Simulation summary

crystal & theory & remark & binding energy (positive if they attract) (between neutral defects) [eV] \\
\hline
Nb_W+O_Se complex, two substituents on neighbouring sites, in isolated free-standing monolayer 2H-WSe$_2$ & DFT-HSE06 & not checked against measurements & 0.25 \\
Ga on Sn's site beside a vacancy of S in free-standing monolayer 1T-SnS2 & DFT-HSE06 & not checked against measurements & 1.78 \\